## complex of W(CH₃)F₅ with Ga(CH₃)₂F formed when WF₆ and Ga(CH₃)₃ exchange ligands in the gas phase, spin singlet
ωB97X-D3(BJ) results
d(Ga–F) for the bond formed by the reaction: 1.97 Å
bond order (Mayer) of the Ga–F bond formed on going from reactants to products: 0.41